La$_{2}$Sc$_{4}$Sb$_{2}$S [Cm, #8] / DFT-r2SCAN / mean distance between the antimony site and the 8 closest atoms: 3.097 angstrom